DFT results

Formula & Space group & Case & Method & Remark & Result \\
\hline
Mg2ZnO3 & I4/mmm & P substituting for O (next to 2 Mg and 4 Zn), 1 in 15 & AM05 & doubtful: the moment doesn't fit the electron count, so bands are partly filled on this k-mesh & net spin magnetisation per cell 0.628 μ_B; maximum spin magnetic moment on a single atom 0.295 μ_B \\
NbRu2Cu & P4/mmm & substitutional Au impurity at the Ru site (Au_Ru), 1-in-16 replacement & DFT-r2SCAN & - & mean density of states in a window of roughly ±0.4 eV centred on E_F 0.786 states/eV per atom \\
Hf3Nb2C3N2 & - & slab model of the (110) surface, ~9 Å thick, indexed on the ordered crystal's axes & DFT-PBEsol & - & a-axis lattice constant 4.497 Å; lattice parameter b 22.62 Å; mean nearest-neighbour distance 2.157 Å; thickness excluding van der Waals radii 6.966 Å \\
CsO4Br & I41/amd & - & DFT-PBEsol & - & m_e* 0.68 m0 \\
CdHg2SSe2 & Cmc21 & - & N12 & - & mean atomic volume 27.9 Å3/atom \\
Ni3Al2 & Fdd2 & Co substituting for Ni (site 1 of 2), 1 in 18 & DFT-r2SCAN & - & mean density of states in a window of roughly ±0.4 eV centred on E_F 0.666 states/eV per atom \\
Mn2Fe3Ni7 & F222 & - & DFT-r2SCAN & - & a-axis lattice constant 4.974 Å; lattice parameter b 7.351 Å; lattice parameter c 15.00 Å \\
Y4ScS4 & I4/m & (100) surface plane, d_slab = 8.4 Å & HISS & - & calculated band gap 0.00 eV \\
CaMgFe6O10 & Amm2 & - & DFT-r2SCAN & - & average bond length from Mg to its 6 closest atoms 2.190 Å \\
Pd6Ge2S & P-62m & (10-10) surface plane, d_slab = 17.9 Å & DFT-HSE06 & doubtful: it includes the strain energy of another functional's geometry & surface energy 1.30 J/m^2 \\
SrNiSi3 & I4mm & (100) surface plane, d_slab = 6.2 Å & DFT-r2SCAN & - & surface energy 1.01 J/m^2 \\
TiTa4NbGe3 & R3 & - & DFT-HSE06 & - & E_form -0.02 eV per atom \\